Computed values

ZB Ga$_{0.75}$Sc$_{0.25}$N containing 16.7% gadolinium (cation basis), fully relaxed, single Ga$_{28}$Sc$_{12}$Gd$_8$N$_{48}$ SQS by GGA-PBEsol (remark: not checked against measurements) -> a lattice parameter 4.714 Å
AlHCl$_2$ adsorbed on Al-terminated γ-TiAl(110) by RPBE//rev-vdW-DF2 (remark: the same calculation in rev-vdW-DF2 missed its lab check on binding energies) -> ΔG of adsorption at 200 °C and a pressure of 10 Pa, harmonic adsorbate model -0.03 eV, ΔG of adsorption at 300 °C and a pressure of 10 Pa, harmonic adsorbate model 0.23 eV, ΔG of adsorption at 400 °C and a pressure of 10 Pa, harmonic adsorbate model 0.49 eV
a-In–Ga–Zn–O with cation ratio In:Ga:Zn = 1:3:6, O atom (neighbours Ga at 1.89 Å (which has 4 O), Ga at 1.91 Å (4 O), Zn at 2.06 Å (5 O), Zn at 2.11 Å (4 O)), defect-free quenched configuration #1, spectral broadening 1 eV, measured ZnO peak used as the energy calibration standard by r²SCAN with a full core hole (remark: such values missed their lab check; a learned potential made the glass) -> rising-edge energy at 0.25 Mb in the O K-edge absorption spectrum 533.26 eV, centroid energy of the O K-edge absorption spectrum between 528 and 548 eV 538.50 eV, O K-edge NEXAFS peak energy (sole peak) 535.5 eV
amorphous InGaZnO$_4$, O atom (bonded to 2 Ga and 2 Zn; to 2 Ga and 1 Zn without the defect; 3.10 Å from the defect) at an O vacancy holding two H (charge +2; as one H on metal and a hydroxyl; the missing O was bonded to 1 In, 1 Ga and 1 Zn; nearest metals Zn at 1.9 Å, Ga at 2.0 Å, In at 2.5 Å, Ga at 2.7 Å and Ga at 3.1 Å) by r²SCAN (remark: such values missed their lab check; a learned potential made the glass) -> ¹⁷O NMR quadrupolar coupling parameter C_Q 2.14 MHz, electric field gradient asymmetry parameter 0.56
initially bare anatase TiO$_2$(101) surface at an adsorbed HBr coverage of 1.7 nm⁻², removal of one surface atom as H2O(g), surface area of 1.16 nm² per cell by HSE06//r²SCAN+rVV10 (remark: not checked against measurements; an upper bound) -> energy required for removal at the least strongly held site found, any ligands being taken from the surface 2.03 eV
gas-phase electron-impact dissociative ionization C$_2$F$_5$ + e⁻ → F⁺ + C$_2$F$_4$ + 2e⁻, parent molecule: pentafluoroethyl radical by B2GP-PLYP-D3(BJ)//ωB97X-D3(BJ) (remark: not checked against measurements) -> thermochemical threshold at 0 K 20.48 eV
4-layer stack of InSe in AbbA CaaC AccA CbbC stacking, stacking sequence read from the bottom up, capital letters denote anions by r²SCAN+rVV10 (remark: not checked against measurements) -> mean electrostatic potential at the atomic positions in layer 2 referenced to that in layer 1 (bottom layer counted first) 15.3 mV, electron transfer into layer 2 from the underlying layer 1 -0.43 ×10¹² cm⁻², mean electrostatic potential at the atomic positions in layer 3 referenced to that in layer 2 (bottom layer counted first) 0.0 mV, electron transfer into layer 3 from the underlying layer 2 0.00 ×10¹² cm⁻², mean electrostatic potential at the atomic positions in layer 4 referenced to that in layer 3 (bottom layer counted first) -15.2 mV, electron transfer into layer 4 from the underlying layer 3 0.43 ×10¹² cm⁻²
the reaction NH2* → NH* + H* on Ru/Si-terminated CsCl-type RuSi(110) by optB88-vdW//rev-vdW-DF2 (remark: not checked against measurements) -> ΔE$_r$ (each adsorbed species calculated separately) 0.04 eV
the gas-phase dissociative electron attachment e⁻ + ZnCl(OtBu) → ZnCl⁻ + OtBu by ωB97M-V//ωB97X-D3(BJ) (remark: not checked against measurements) -> thermochemical threshold at 0 K 1.46 eV
shorted capacitor of polar (Pca21) Hf0.5Zr0.5O2 (001) on Ti-ended TiN(111) and under W(110), 8 cation planes thick, ordered alloy, rock-salt TiN and bcc W strained to fit the film, abrupt single-domain model, polarization counted from cubic fluorite, polarized away from the top interface by TASK on r²SCAN+rVV10 geometries (remark: the same calculation in HSE06 missed its lab check; the film became distorted at an interface) -> φ$_{Bn}$ at the interface where P points from the electrode into the film 1.63 eV, Φ$_n$ (P pointing toward the interface) 0.63 eV, hole barrier Φ$_h$ at the interface with negative bound polarization charge 3.67 eV, hole injection barrier at the electrode to which the polarization points 4.67 eV
In-Zn-O in the amorphous phase (In:Zn at. ratio 1:2), Zn atom (bonded to 5 O and 1 H; to 5 O without the defect; 1.75 Å from the defect) at interstitial H (charge -1; as H on metal; nearest metals Zn at 1.7 Å, Zn at 1.7 Å, Zn at 1.8 Å, Zn at 2.8 Å and In at 3.2 Å) by LAK on r²SCAN geometries (remark: such values missed their lab check; a learned potential made the glass; it may ionize in a larger cell; usually not the lowest form at this charge) -> C_Q(⁶⁷Zn) 19.0 MHz
monoclinic HfO2 (P21/c), C on O's site, on the O site with 3 Hf neighbours at a mean 2.08 Å, net spin 0 μB at charge +6 and 1 μB at charge +5 by r²SCAN (remark: it has rearranged away from the named sites; one charge is never the lowest (negative U); an unsure charge correction; other motions may carry the capture; such barriers missed their lab check, and real ones can be far lower) -> E$_b$ (Marcus), electron capture, q = +6 0.11 eV
amorphous Zr2Al2O7, reaction Al-O + NH3 → Al-NH2 + H-O of one molecule with one Al-O bond, at one 1.96 Å bond picked as typical, with the attacked Al bonded to 5 O, and the leaving O to 1 Al and 2 Zr at angles of 102° and 139° to the bond by r²SCAN+rVV10 (remark: not checked against measurements; a learned potential made the glass; other bonds change too; the search is unsure in glasses with a metal) -> energy of the pre-reaction complex relative to the gas-phase molecule and the bare glass 1.13 eV
Ruddlesden-Popper Sr2TiO4 with 2 Ca for Sr in 4 formula units, lowest arrangement found, stress-free, space group Cm by r²SCAN+rVV10 (remark: not checked against measurements; its symmetry isn't settled) -> average bond length d$_{av}$ of Ca 2.505 Å, minimum first-shell bond length R$_{min}$ of Ca 2.340 Å, CN_eff(Ca) 7.2, maximum Ca displacement from the ideal position 0.15 Å, average bond length d$_{av}$ of Sr 2.644 Å, minimum first-shell bond length R$_{min}$ of Sr 2.369 Å
adsorbate-free Rh(111), surface Rh atom (bonded to H and 9 Rh, and to As of the adsorbate; 0.1 Å above the adsorbate-free surface's top heavy atom; one of 3 alike) beside reacted AsH3 (split into As (on Rh) and 3 × H (on Rh)), at a coverage of 1.01/nm² by RPBE ΔSCF on r²SCAN+rVV10 geometries (remark: its lab check passed, but had no case like this; other products may be lower) -> BE(Rh 3d5/2) relative to the Fermi edge with single-line experimental calibration 307.05 eV, Rh 3d5/2 BE shift from the substrate signal -0.17 eV
14-cation-layer α-Ga$_2$O$_3$(01-12) slab (corundum, R-3c) in vacuum, hkl relative to a 5.0 Å × 5.0 Å × 13.4 Å cell, unpassivated by one-shot HSE06 on r²SCAN+rVV10 orbitals and geometries (remark: this method missed its lab check; the k-mesh can miss a band edge) -> ionization energy from the bulk VBM averaged over both surfaces 8.10 eV
Mo_Ni defect 1.7 Å beneath the Ni/Si-terminated (111) surface of NiSi, cell edges b₀ < a₀ < c₀ by rev-vdW-DF2 -> vertical position of Mo above the clean surface's outermost atoms -1.55 Å, distance of Mo from the ideal lattice position 0.17 Å, closest molybdenum–silicon contact distance 2.40 Å, closest molybdenum–nickel contact distance 2.70 Å, atoms-in-molecules (AIM) charge of molybdenum -0.02 e, maximum displacement of the host atoms 0.30 Å
asymmetric 12.7° tilt grain boundary about [110], (-6 6 7)/(-7 7 5) in bcc Mo by r²SCAN -> excess volume per area, ΔV/A 0.15 Å, nearest-neighbour Mo–Mo spacing (minimum) 2.39 Å
an extra Ru atom in amorphous Zr2Al2O7, charge +3, Fermi level at mid-gap, mean over cells' lowest sites by r²SCAN+rVV10 on r²SCAN geometries (remark: not checked against measurements; a learned potential made the glass) -> formation energy in the Ru-rich limit (bulk Ru reference) 2.79 eV, incorporation energy relative to an isolated Ru atom -3.88 eV
the gas-phase reaction ZrCl3(NHtBu) → ZrCl3 + NHtBu by a collision-limit estimate on ωB97M(2)//PBE0-D3(BJ) (remark: not checked against measurements) -> log10 k$_∞$ (s⁻¹), upper bound, 200 °C -25.6, log10 k$_∞$ (s⁻¹), upper bound, 300 °C -17.7, log10 k$_∞$ (s⁻¹), upper bound, 400 °C -12.1
NH(ads) on bare α-phase Al$_2$O$_3$(0001), adsorbed as the whole molecule, 0.73 per square nanometre by r²SCAN+rVV10 -> surface deformation energy 0.73 eV, deformation energy of the adsorbate 0.01 eV, adsorbate-slab interaction energy, excluding deformation energies -2.38 eV, E$_{ads}$,nl (nonlocal dispersion part of the adsorption energy) -0.12 eV, ΔZPE_ads 0.21 eV, highest harmonic vibrational frequency of the adsorbate 3417 cm^-1
near-interfacial As DB backed by one Al and two Ga in the Al$_2$O$_3$/GaAs(001) heterostructure (As-terminated substrate), depth 1.0 Å in GaAs from interface 2, between its lower As-terminated (001) face and Al$_2$O$_3$ by HSE (remark: one site in one model; this method failed its lab check on Si and SiC; includes rebonding) -> 1D configuration coordinate offset ΔQ, charge states +1/-1 16.2 amu^½ Å
a-Si$_3$N$_4$ surface bearing 4.3 NH$_2$ groups and 4.3 NH groups per nm², reaction [C6H5O]* + MoO2Cl2 → Cl* + [C6H5O]MoO2Cl at a full inhibitor layer of phenol (bound by phenol → C6H5O* + H*; 1.7 per nm²), less one molecule per cell,, supercell area 1.16 nm², p$_{gas}$ = 10 Pa by transition-state theory on r²SCAN+rVV10 (remark: not checked against measurements; its edge-sharing tetrahedra may be unusually reactive; one patch of a glass that a learned potential made; the slab has a lower form; with estimated vibrations) -> log10 of the first-order pre-exponential factor for reaction of the adsorbed species in s⁻¹ at 400 °C 13.2, log10 of the rate constant from the adsorbed state in s⁻¹ at 400 °C -3.0
shorted ferroelectric capacitor of (001)-oriented Hf$_{0.5}$Zr$_{0.5}$O$_2$ (space group Pca2_1) with SrO-terminated SrVO$_3$(001) electrodes, 8 cation planes thick, ordered alloy, cubic perovskite SrVO3 strained to fit the film, abrupt single-domain model, polarization counted from cubic fluorite by PBEsol on r²SCAN+rVV10 geometries (remark: the same calculation in HSE06 missed its lab check; the electrode is strained by up to 6.8%; sensitive to spin) -> φ$_{Bn}$ at the interface where P points from the electrode into the film 1.45 eV, Φ$_n$ (P pointing toward the interface) 1.80 eV, hole barrier Φ$_h$ at the interface with negative bound polarization charge 2.59 eV, hole injection barrier at the electrode to which the polarization points 2.24 eV